[DFT (r2SCAN)] tetragonal NbCu2 [I4/mmm, No. 139], on the lattice of MoCu2: elastic constant C13 = 181.8 GPa, elastic constant C33 = 277.1 GPa, elastic constant C44 = 125.6 GPa, Hill-averaged Poisson ratio = 0.359, longitudinal sound velocity vl (polycrystalline) = 5.732 km s⁻¹, polycrystalline transverse sound velocity = 2.691 km s⁻¹
[r2SCAN+D3(BJ)] rhombohedral Sc2S2Se [R-3m, No. 166]: elastic constant C13 = 13.48 GPa, elastic constant C33 = 48.84 GPa, elastic constant C44 = 8.91 GPa, Hill-averaged Poisson ratio = 0.272
[DFT (PBEsol)] Sr2ZrO2Te2 [I4/mmm]: elastic constant C13 = 20.70 GPa, elastic constant C33 = 62.82 GPa, elastic constant C44 = 30.42 GPa, median energy of optical transitions = 3.798 eV, Hill-averaged Poisson ratio = 0.208, longitudinal sound velocity vl (polycrystalline) = 4.462 km s⁻¹
[DFT (r2SCAN)] CuAlS2 [P42/m], on the lattice of CuAlSe2: elastic constant C13 = 0.03 GPa, elastic constant C33 = 64.39 GPa, elastic constant C44 = 3.83 GPa, Hill-averaged Poisson ratio = 0.152, longitudinal sound velocity vl (polycrystalline) = 2.562 km s⁻¹, polycrystalline transverse sound velocity = 1.642 km s⁻¹